With rev-vdW-DF2//r²SCAN+rVV10, we obtain for tetrakis(dimethylamido)hafnium adsorbed on a full inhibitor layer of 3-hexyne (bound by hexyne + H* → C6H11*; 2.7 per nm²), less one molecule per cell, on amorphous WO3 slab with a surface OH density of 4.1 per nm², modeling the native oxide on tungsten (1.46 nm² cell) (remark: not checked against measurements; one patch of a glass that a learned potential made) an energy change on adsorption of the intact molecule (negative if bound) of -0.85 eV.
With transition-state theory on ωB97M-V//r²SCAN+rVV10, we obtain for the reaction [C6H5N]H* + Ru(EtCp)2 → [C6H5N]Ru(EtCp)* + EtCpH (Ru(EtCp)2 = bis(ethylcyclopentadienyl)ruthenium) at a full inhibitor layer of aniline (bound by aniline → C6H6N* + H*; 1.4 per nm²), less one molecule per cell, on dried amorphous SiO2, with strained, exposed Si and 1.4 free OH per nm² (1.45 nm² cell, gas at 10 Pa) (remark: not checked against measurements; crowded by its periodic images; one patch of a glass that a learned potential made; the slab has a lower form; with estimated vibrations) a log10 of the net turnover frequency in s⁻¹ at 150 °C, neglecting competing reactions of -29.2, a log10 of the net turnover frequency in s⁻¹ at 250 °C, neglecting competing reactions of -24.2 and a log10 of the net turnover frequency in s⁻¹ at 350 °C, neglecting competing reactions of -20.8.
With rev-vdW-DF2//r²SCAN+rVV10, we obtain for the reaction Hacac → acac* + H* (by O-H scission, with the H going to the surface's N; Hacac = acetylacetone (enol)) on bare cubic TaN(100), distorted (1.54 nm² cell) (remark: r2SCAN+rVV10 missed its lab check on barriers; a lower path may exist; a structure isn't fully relaxed; its electronic state is in doubt; the ideal slab's distortion is peculiar to this cell) a transition-state energy relative to the adsorbed state of 1.45 eV and a TS energy relative to separated reactants of -1.57 eV.
Calculations on the reaction N-H* + Ru(C6H6)(chd) → N-Ru(C6H6)(chd·H)* (Ru(C6H6)(chd) = (benzene)(1,3-cyclohexadiene)ruthenium) on β-Si3N4(0001) with 6.0 OH and 6.0 NH per nm² (1.50 nm² cell, gas at 10 Pa) with transition-state theory on ωB97M-V//r²SCAN+rVV10 (remark: r2SCAN+rVV10 missed its lab check on sticking probabilities; a higher saddle may lie on the way; a lower path may exist; a spin crossing wasn't calculated; other bonds change too; the saddle may be that of another motion; the slab has a lower form; with estimated vibrations) yield a log10 of the surface reaction rate constant relative to the adsorbed state, k in s⁻¹, T = 250 °C of -15.3.
Calculations on the reaction AlH3(NMe3) → AlH2(NMe3)* + H* (AlH3(NMe3) = trihydrido(trimethylamine)aluminium) at a full inhibitor layer of butanethiol (bound by BuSH → C4H9S* + ½ H2; 5.7 per nm²) on clean ruthenium (0001) surface (1.57 nm² cell) with optB88-vdW//r²SCAN+rVV10 (remark: not checked against measurements; from a constrained structure, not a true saddle; other bonds change too; the inhibitors move aside, over an unknown barrier; the top may be a constrained point on the way into the layer) yield a TS energy relative to separated reactants of 2.04 eV and a shift of the transition-state energy by the inhibitor, inhibited less uninhibited surface, each at its best site of 5.81 eV.
With r²SCAN+rVV10, we obtain for the reaction O-H* + Hf(OtBu)4 → O-Hf(OtBu)3* + tBuOH (Hf(OtBu)4 = tetrakis(tert-butoxo)hafnium) on TiN(111) with a full monolayer of O at the next-layer N lattice sites and 1/3 ML H bonded to O (1.62 nm² cell) (remark: not checked against measurements; the gaseous product is hardly bound there) an energy of the adsorbed products relative to the separated reactants of -1.67 eV.
Calculations on the reaction HfCp2Cl2 → Hf(C5H5)2Cl* + Cl* (HfCp2Cl2 = dichlorobis(cyclopentadienyl)hafnium) on disordered RuO2 layer on Ru(0001), with 3.8 OH per nm² (a model of ruthenium's native oxide) (1.57 nm² cell, gas at 10 Pa) with transition-state theory on rev-vdW-DF2//r²SCAN+rVV10 (remark: this method missed its lab check on sticking probabilities; includes a rearrangement of the surface; its electronic state is in doubt; no saddle was found; one patch of a glass that a learned potential made; the product can fall back, so it assumes a further step that takes 1 s) yield a log10 of the net turnover frequency in s⁻¹ at 150 °C, neglecting competing reactions of -0.3, a log10 of the net turnover frequency in s⁻¹ at 250 °C, neglecting competing reactions of -3.1, a log10 of the net turnover frequency in s⁻¹ at 350 °C, neglecting competing reactions of -4.9 and a log10 of the net turnover frequency in s⁻¹ at 450 °C, neglecting competing reactions of -6.2.
With transition-state theory on rev-vdW-DF2//r²SCAN+rVV10, we obtain for the reaction [C4H9S]* + Ru(tmm)(CO)3 → [C4H9S]Ru(tmm)(CO)2* + CO (Ru(tmm)(CO)3 = tricarbonyl(trimethylenemethane)ruthenium) at a full inhibitor layer of butanethiol (bound by BuSH → C4H9S* + ½ H2; 6.1 per nm²), less one molecule per cell, on clean copper (111) surface (1.48 nm² cell, gas at 10 Pa) (remark: not checked against measurements; a higher saddle may lie on the way; from a constrained structure, not a true saddle; with estimated vibrations) a log10 of the surface reaction rate constant relative to the adsorbed state, k in s⁻¹, T = 250 °C of -17.3 and a log10 of the probability of reaction per gas-surface collision at 250 °C of -31.3.
With r²SCAN+rVV10, we obtain for the reaction Zr(NMe2)4 → C8H23N4Zr* + H* (by C-H scission; Zr(NMe2)4 = tetrakis(dimethylamido)zirconium) at a full inhibitor layer of aniline (bound by aniline → C6H6N* + ½ H2; 2.7 per nm²) on bare W(110) (1.48 nm² cell) (remark: an unconfirmed saddle) a Bader charge on the reacting W atom in the transition state of 0.32 e, a Bader charge on the reacting C atom in the transition state of 0.51 e and a Bader charge on the reacting H atom in the transition state of -0.27 e.
With HSE06-D3(BJ)//r²SCAN+rVV10, we obtain for the reaction O-H* + Hf(NEtMe)4 → O-Hf(NEtMe)3* + HNEtMe (Hf(NEtMe)4 = tetrakis(ethylmethylamido)hafnium) at a full inhibitor layer of ethanol (bound by EtOH + OH* → C2H5O* + H2O; 5.9 per nm²), less one molecule per cell, on amorphous HfO2 surface bearing 6.7 OH groups per nm² (1.19 nm² cell) (remark: not checked against measurements; one patch of a glass that a learned potential made) a TS energy relative to separated reactants of 1.28 eV, a shift of the transition-state energy by the inhibitor, inhibited less uninhibited surface, each at its best site of 3.47 eV, an energy of the adsorbed products relative to the separated reactants of 0.35 eV and a reaction energy to the fully separated products, referenced to the separated reactants of 0.15 eV.
With transition-state theory on r²SCAN+rVV10, we obtain for the reaction [C2H3O2]* + MoCl5 → Cl* + [C2H3O2]MoCl4* at a full inhibitor layer of acetic acid (bound by AcOH + OH* → C2H3O2* + H2O; 5.7 per nm²) on native oxide of Co metal (wurtzite CoO(0001) model, 5.7 bridging OH groups per nm²) (1.40 nm² cell, gas at 10 Pa) (remark: not checked against measurements; from a constrained structure, not a true saddle; its electronic state is in doubt; other bonds change too; the top may be a constrained point on the way into the layer; with estimated vibrations) a log10 of the reverse rate constant in s⁻¹ at 400 °C of 3.9.
With transition-state theory on rev-vdW-DF2//r²SCAN+rVV10, we obtain for the reaction C2H5O* → C2H4 + OH* at a full inhibitor layer of ethanol (bound by EtOH → C2H5O* + H*; 5.1 per nm²) on bare TiSi2 (C54) (001) (1.57 nm² cell) (remark: r2SCAN+rVV10 missed its lab check on layers' densities and losses; a lower path may exist; the loss may only thin the layer; the slab has a lower form) a log10 of the net turnover frequency in s⁻¹ at 150 °C, neglecting competing reactions of -4.2, a log10 of the net turnover frequency in s⁻¹ at 250 °C, neglecting competing reactions of -0.9, a log10 of the net turnover frequency in s⁻¹ at 350 °C, neglecting competing reactions of 1.3 and a log10 of the net turnover frequency in s⁻¹ at 450 °C, neglecting competing reactions of 2.9.
Calculations on the reaction HfCl4 → HfCl3* + Cl* at a full inhibitor layer of aniline (bound by aniline → C6H6N* + H*; 2.7 per nm²) on bare amorphous Al2O3 (1.11 nm² cell) with optB88-vdW//r²SCAN+rVV10 (remark: not checked against measurements; one patch of a glass that a learned potential made) yield a TS energy relative to separated reactants of 0.65 eV, a transition-state energy relative to the adsorbed state of 2.01 eV and a shift of the transition-state energy by the inhibitor, inhibited less uninhibited surface, each at its best site of 3.08 eV.
Calculations on the reaction HfCp(NMe2)3 → C11H22HfN3* + H* (by C-H scission, on the surface's metal atoms; HfCp(NMe2)3 = (cyclopentadienyl)tris(dimethylamido)hafnium) on 0.50 ML O/Mo(110) in the (2×1) phase (3-fold hollow sites) (1.12 nm² cell) with RPBE//r²SCAN+rVV10 (remark: r2SCAN+rVV10 missed its lab check on barriers; a lower path may exist; crowded by its periodic images; other bonds change too) yield a transition-state energy relative to the adsorbed state of 0.49 eV.
Calculations on the reaction O-H* + HfCp(NMe2)3 → O-Hf(C5H5)(NMe2)2* + HNMe2 (HfCp(NMe2)3 = (cyclopentadienyl)tris(dimethylamido)hafnium) on amorphous InGaZnO4 surface bearing 6.9 OH groups per nm² (1.16 nm² cell, gas at 10 Pa) with transition-state theory on rev-vdW-DF2//r²SCAN+rVV10 (remark: this method missed its lab check on sticking probabilities; a lower path may exist; one patch of a glass that a learned potential made; the slab has a lower form; with estimated vibrations) yield a log10 of the surface reaction rate constant relative to the adsorbed state, k in s⁻¹, T = 250 °C of 3.8.